DFT results

When monoclinic WPO4F (space group C2/c) is calculated with r²SCAN+rVV10, the N(E) within ~0.4 eV of EF is 0.654 states/eV per atom.
When the (110) surface of MgScNiCu (space group F-43m) (8.8 Å film) is calculated with DFT-HSE06, the E_vac − EF is 3.6 eV.
We ran DFT-PBEsol on the (010) facet of PtSn4-type IrSn4 (film 17.2 angstroms in thickness) and found that its E_vac − EF is 4.3 eV.
We ran DFT (LDA) on the (001) surface of RbBS3 (space group P21/c) (11.2 Å film) and found that its ionization energy is 4.9 eV.
We ran DFT-r2SCAN on the (100) surface of CsPbCl2Br (space group P4/mbm) (7.7 Å film) and found that its ionization energy is 6.3 eV.
We ran vdW-DF2 on a neutral gallium monovacancy (next to 1 In, 1 Se and 2 Te) in a sheet of In2Ga2Se3Te (supercell size: 32 atoms, reference: pure elements) (remark: doubtful: it includes the strain energy of another functional's geometry) and found that its E_f is 2.2 eV.
We ran DFT-HSE06 on the (001) surface of ZrCoSi (space group Pnma) (14.1 Å film) and found that its computed bandgap is 0.0 eV.
When the (010) facet of monoclinic PbCd2SeTe2 (space group Cm) (film 9.0 angstroms in thickness) is calculated with HSE12s, the ionization energy is 5.4 eV.
We ran DFT-r2SCAN on the (100) surface of Rh3Ni (space group I4/mmm) (3.7 Å film) and found that its N(E) within ~0.2 eV of EF is 1.168 states/eV per atom, its spin polarisation in the vicinity of the Fermi level is -42.76 % and its maximum local spin moment is 1.264 μB.
We ran PET-OMAD-S (machine-learned potential) on Hf8AlGa3S2 (space group P1) and found that its formation energy per atom is -0.8 eV atom⁻¹.
When orthorhombic MgRh2In (space group Cmcm) is calculated with SevenNet-0 (machine-learned potential) (remark: doubtful: the cell and its end members may not have kept one structure), the mixing enthalpy with respect to P63/mmc Rh3In and P63/mmc Mg3In is -407.7 meV/atom.
When a lead-for-gallium substitution in monoclinic AgZn2GaSe4 (space group Pm) (1 of 4 replaced) is calculated with DFT-HSE06 (remark: doubtful: it includes the strain energy of another functional's geometry), the ΔE_sub is 1.4 eV.
We ran DFT-HSE06 on the (100) surface of alpha-YSF (space group P4/nmm) (20.5 Å film) and found that its average nearest-neighbor distance is 2.514 Å, its vertical distance between the film's topmost and bottommost nuclei is 20.65 Å and its closest atom–atom distance is 2.199 Å.
When orthorhombic Mg5Rh6Cu (space group Immm) is calculated with DFT-PBEsol (remark: without LO-TO splitting), the highest optical phonon frequency at Γ is 339 cm^-1.
We ran DFT-PBEsol on cubic BNbO4 (space group F-43m) and found that its computed bandgap is 4.5 eV.
When orthorhombic CuGa2AsSe2 (space group Cmc21) is calculated with DFT-HSE06, the computed lowest direct bandgap is 0.882 eV.
We ran r²SCAN+SOC on a vanadium-for-niobium substitution (site 2 of 2) in α-Nb2C (space group Pnma) (1 of 16 replaced) and found that its N(E) within ~0.4 eV of EF is 0.390 states/eV per atom.
When BaMnIrAs2 (space group I-4m2) is calculated with DFT-r2SCAN (remark: not the ground state), the formation energy per atom is -0.8 eV atom⁻¹.
When Zn3V2O8 (space group Cmce) is calculated with DFT (LDA) (remark: doubtful: it includes the strain energy of another functional's geometry), the formation energy per atom is -2.2 eV atom⁻¹.
When the (101) facet of tetragonal PtAl4Ge (space group P4/mmm) (film 3.4 angstroms in thickness) is calculated with r²SCAN+SOC, the computed bandgap is 0.0 eV.
We ran DFT-HSE06 on cubic BaFeO3 (space group Pm-3m) and found that its N(E) within ~0.4 eV of EF is 0.097 states/eV per atom, its spin polarisation in the vicinity of the Fermi level is 93.28 % and its maximum local spin moment is 3.724 μB.
When a nickel-for-cobalt substitution in tetragonal Fe5Co (space group P4/mmm) (1 of 4 replaced) is calculated with DFT-r2SCAN (remark: doubtful: it includes the strain energy of another functional's geometry), the ΔE_sub is 0.2 eV.
We ran MVS on the (110) facet of tetragonal B2CS (space group I-42d) (film 8.8 angstroms in thickness) and found that its computed lowest direct bandgap is 1.875 eV.
When trigonal HfVS4 (space group P-3m1) is calculated with rVV10, the N(E) within ~0.4 eV of EF is 0.435 states/eV per atom, the spin polarisation in the vicinity of the Fermi level is 80.74 % and the maximum local spin moment is 1.122 μB.